## Zr3NiCu2 (Cmmm)
r²SCAN results
quadrupole coupling size (Cu): 1.45 MHz
highest NQR line (Cu): 0.731 MHz

## Pt2NiTi (I4/mmm)
r²SCAN results
quadrupole coupling size (Ni): 18.7 MHz
highest NQR line (Ni): 9.34 MHz

## Ga4Au3MgLa2 (P-4m2)
r²SCAN results
quadrupole coupling size (Mg): 4.67 MHz
highest NQR line (Mg): 1.40 MHz

## LiNaKBr3 (P2_1/m)
r2SCAN+rVV10 results
quadrupole coupling size (Na): 0.740 MHz
highest NQR line (Na): 0.386 MHz
field gradient Vzz (Li): 0.043 ×10²¹ V/m²
field gradient's asymmetry (Li): 0.97
quadrupole coupling size (Li): 0.041 MHz
highest NQR line (Li): 0.024 MHz

## TiHfAs (P4/nmm)
r²SCAN results
quadrupole coupling size (Ti): 7.59 MHz
highest NQR line (Ti): 1.63 MHz
field gradient Vzz (As): 1.37 ×10²¹ V/m²
field gradient's asymmetry (As): 0.00
quadrupole coupling size (As): 10.3 MHz
highest NQR line (As): 5.14 MHz

## InIrLa2 (Cmcm)
r²SCAN results
quadrupole coupling size (In): 295 MHz
highest NQR line (In): 49.0 MHz

## La2SrBa3Te6 (C2/m)
r2SCAN+rVV10 results
quadrupole coupling size (La): 3.94 MHz
highest NQR line (La): 0.843 MHz

## gallium niobate (GaNbO4) (C2/m)
r²SCAN results
quadrupole coupling size (Nb): 23.3 MHz
highest NQR line (Nb): 3.82 MHz